reaction Rh(Me-amd)(CO)2* → Rh(CH3NC(CH2)NCH3)(CO)2* + H* on Si-terminated MnP-type RhSi(011) (axes b < a < c), Me-amd: N,N'-dimethylacetamidinate; rev-vdW-DF2; TS C···H distance (bond cleavage) 1.67 Å; transition-state imaginary-mode wavenumber with immobile slab atoms, sign dropped 747 1/cm; Bader charge on the adsorbate in the transition state (net) -1.36 e; zero-point energy correction to the forward activation energy -0.15 eV
CH3CHCHC on Ru(10-11); optB88-vdW//rev-vdW-DF2 (remark: the same calculation in rev-vdW-DF2 missed its lab check); E_f (vs. CH4(g), H2(g)) 2.37 eV
free pair of neutral mercury and thallium atoms, head-on impact, CM-frame energies, lowest electronic state obtained; scalar-relativistic Hartree-Fock (remark: not checked against measurements; lacks spin-orbit coupling, which matters here); turning-point distance for a collision energy of 1 eV 2.528 Å; turning-point distance for a collision energy of 3 eV 2.228 Å; turning-point distance for a collision energy of 10 eV 1.914 Å; turning-point distance for a collision energy of 30 eV 1.636 Å; turning-point distance for a collision energy of 100 eV 1.340 Å
InP, V_P defect, in the q = -1 charge state; r2SCAN meta-GGA (remark: such values missed their lab check, which had only other elements; one k-point can split like atoms by about 0.3 eV); mean In 3d BE shift vs. defect-free bulk in the initial-state approximation (3 atoms 2.2 Å from the defect centre, lower-valued of 2 groups at this distance) -0.02 eV; In 3d BE shift vs. defect-free bulk in the initial-state approximation (single atom 2.2 Å from the defect centre, higher-valued of 2 environments at this distance) 0.03 eV; mean initial-state P 2p binding energy shift of 4 atoms at 3.8 Å from the defect centre, relative to the pristine crystal -0.12 eV; mean initial-state P 2p binding energy shift of 8 atoms at 4.2 Å from the defect centre, relative to the pristine crystal -0.34 eV; In 3d binding energy shift relative to defect-free bulk in the initial-state approximation (single atom 5.0 Å from the defect centre) -0.32 eV